Simulation summary

- SrNi2P2 [I4/mmm], under biaxial strain of -1.2% in the (110) plane: rMS-RPBEl N(E) within ~0.2 eV of EF 0.597 states/eV per atom, E_strain 1.682 meV atom⁻¹, mean in-plane stress (negative in compression) -1.171 GPa
- Pd5Cu4 [I4/mmm]: hybrid DFT (HSE06) N(E) within ~0.2 eV of EF 0.330 states/eV per atom
- IrNiP [P4/nmm]: WC N(E) within ~0.2 eV of EF 0.105 states/eV per atom
- Ti3Fe2Pd [P4/mmm]: DFT (LDA) N(E) within ~0.2 eV of EF 0.667 states/eV per atom